formula  case  functional  remark  result
hydroxylated wurtzite ZnO(0001), with 5.6 bridging OH per nm², after adsorbing 3.7 HCl per nm²  1.08 nm² cell  r2SCAN+rVV10  a rebuilt layer, which a real surface needn't reach; the polar slab has an unscreened field  mean Bader charge before the modification (surface O bonded to 1 H of the added atoms) -1.25 e; mean Bader charge after the modification (surface O bonded to 1 H of the added atoms) -1.24 e; mean length of the intact back bonds to Zn before the modification (surface O bonded to 1 H of the added atoms) 2.144 Å; mean length of the intact back bonds to Zn after the modification (surface O bonded to 1 H of the added atoms) 2.017 Å
Si0.5Ge0.5(100)-(2×1):Cl surface (one Cl on each dimer atom) with 1.6 O per nm² then adsorbed  1.23 nm² cell  r2SCAN+rVV10  a rebuilt layer, which a real surface needn't reach; one random arrangement of the alloy  mean Bader charge before the modification (surface Si bonded to 1 O of the added atoms) 0.11 e; mean Bader charge after the modification (surface Si bonded to 1 O of the added atoms) 1.03 e; mean length of the intact back bonds to Ge, Si before the modification (surface Si bonded to 1 O of the added atoms) 2.386 Å; mean length of the intact back bonds to Ge, Si after the modification (surface Si bonded to 1 O of the added atoms) 2.374 Å